{"compound": "CsBr₃", "space_group": "R3̄m, rhombohedral", "system": "point defect Se_Br (2-fold site), substituted fraction x = 1/24", "method": "r²SCAN+rVV10", "total spin moment ms of the cell [Bohr magnetons]": 1, "largest on-site spin moment [Bohr magnetons]": 0.499}
{"compound": "ordered Cd₀.₅Zn₀.₅Se₀.₇₅Te₀.₂₅", "space_group": "R3m, rhombohedral", "system": "point defect Cu_Cd (site 1 of 2), substituted fraction x = 1/8", "method": "DFT-HSE06", "remark": "doubtful", "total spin moment ms of the cell [Bohr magnetons]": 0.000, "largest on-site spin moment [Bohr magnetons]": 0.133}
{"compound": "HgMnO₃", "space_group": "R3̄, rhombohedral", "system": "neutral point defect Hg_Mn, simulation box of 40 atoms", "method": "LDA+U", "total spin moment ms of the cell [Bohr magnetons]": 1.025, "largest on-site spin moment [Bohr magnetons]": 2.817}
{"compound": "ZnSiO₃ ilmenite", "system": "point defect Rh_Si, substituted fraction x = 1/8", "method": "BLYP", "total spin moment ms of the cell [Bohr magnetons]": 1, "largest on-site spin moment [Bohr magnetons]": 0.540}
{"compound": "Cs₄HBr₃", "space_group": "Cmmm, orthorhombic", "system": "neutral point defect Hᵢ, simulation box of 32 atoms", "method": "r²SCAN+D3(BJ)-ATM", "total spin moment ms of the cell [Bohr magnetons]": 1, "largest on-site spin moment [Bohr magnetons]": 0.025}
{"compound": "CsGaSe₂", "space_group": "C2/c, monoclinic", "system": "neutral point defect v_Cs, simulation box of 32 atoms", "method": "r²SCAN+D3(BJ)", "remark": "doubtful", "total spin moment ms of the cell [Bohr magnetons]": 0.467, "largest on-site spin moment [Bohr magnetons]": 0.032}
{"compound": "δ-LiAlO₂", "system": "neutral point defect v_Al, simulation box of 40 atoms", "method": "MS-B86bl", "total spin moment ms of the cell [Bohr magnetons]": 3.001, "largest on-site spin moment [Bohr magnetons]": 0.589}
{"compound": "Ag₂CO₃", "space_group": "P6̄, hexagonal", "system": "point defect In_C (site 3 of 3), substituted fraction x = 1/6", "method": "DFT-r2SCAN", "total spin moment ms of the cell [Bohr magnetons]": 1, "largest on-site spin moment [Bohr magnetons]": 0.073}
{"compound": "fergusonite YNbO₄", "system": "point defect Si_Nb, substituted fraction x = 1/4", "method": "TASK", "total spin moment ms of the cell [Bohr magnetons]": 1, "largest on-site spin moment [Bohr magnetons]": 0.163}
{"compound": "KCrSeTe", "space_group": "R3m", "system": "neutral Te vacancy, 28-atom cell", "method": "DFT-r2SCAN", "total spin moment ms of the cell [Bohr magnetons]": 23, "largest on-site spin moment [Bohr magnetons]": 3.564}
{"compound": "MnHfAs₂O₈", "space_group": "I4̄m2, tetragonal", "system": "neutral point defect v_O (2-fold site), simulation box of 36 atoms", "method": "DFT-PBEsol", "remark": "not the ground state", "total spin moment ms of the cell [Bohr magnetons]": 15, "largest on-site spin moment [Bohr magnetons]": 4.310}
{"compound": "RuRhCo", "space_group": "P3m1, trigonal", "system": "point defect Pd_Rh, substituted fraction x = 1/9", "method": "DFT-r2SCAN", "remark": "doubtful", "total spin moment ms of the cell [Bohr magnetons]": 19.37}